Crystal & Symmetry & Functional & Calculated band gap [eV] \\
\hline
CdAlSiN$_{3}$ & P2$_{1}$ & LMBJ & 3.15 \\
Mg$_{2}$ZnSe$_{2}$Te & I$\bar{4}$m2 & HSEsol & 2.37 \\
V$_{2}$Ni$_{5}$Pd & I4/mmm & HSE06 & 0.00 \\
Na$_{3}$Sr$_{3}$AsSb$_{2}$ & P$\bar{6}$2m & DD-r²SCANH & 2.11 \\